DFT results

| Crystal | Symmetry | Functional | Result |
|---|---|---|---|
| SrAlGeH | P3m1 | HSE06 | theoretical minimum direct band gap 1.78 eV; theoretical Eg (with SOC) 1.17 eV |
| GaAlS₃ | R3m | HSE06 | theoretical minimum direct band gap 3.29 eV |
| K₃SrTeBr₃ | P4/mmm | HSE06 | theoretical minimum direct band gap 3.21 eV |
| GeSiSb₂As₂ | P3m1 | HSE06 | theoretical minimum direct band gap 0.49 eV; theoretical Eg (with SOC) 0.00 eV |
| NaLi₃S₂ | P2₁/m | HSE06 | theoretical minimum direct band gap 4.68 eV |
| Co2As2O5 | C2 | r2SCAN+U | theoretical minimum direct band gap 2.99 eV |
| CaLaTaO4F2 | P-1 | HSE06 | theoretical minimum direct band gap 6.14 eV |
| AuInSe2 | I-42m | HSEsol | theoretical minimum direct band gap 2.68 eV; theoretical Eg (with SOC) 2.34 eV; calculated density 6.97 g/cm^3; E_hull (compound itself excluded from the hull) -11 meV atom⁻¹ |
| MnTi₂O₅ | Cmcm | HSE06 | theoretical minimum direct band gap 2.70 eV |
| scheelite-type yttrium arsenate | - | HSE06 | theoretical minimum direct band gap 6.11 eV |
| Ca₄Bi₄WO₁₃ | P4/m | HSE06 | theoretical minimum direct band gap 3.03 eV |
| CsLaTaNbO₇ | Cm | HSE06 | theoretical minimum direct band gap 3.55 eV; theoretical Eg (with SOC) 3.49 eV |
| ZrTi2O6 | Pnma | r2SCAN | theoretical minimum direct band gap 3.40 eV |
| CsAl₃Sb₂Te₂ | P4₂/mmc | HSE06+D3 | theoretical minimum direct band gap 1.70 eV; theoretical Eg (with SOC) 1.50 eV; calculated density 4.71 g/cm^3; E_hull (compound itself excluded from the hull) 25 meV atom⁻¹ |
| Y₇Cu₃Te₁₂ | P1 | HSE06 | theoretical minimum direct band gap 1.77 eV; theoretical Eg (with SOC) 0.71 eV |
| Li₃Ag₄CuCd₄In₈S₂₀ | I4̄ | r2SCAN | theoretical minimum direct band gap 0.38 eV |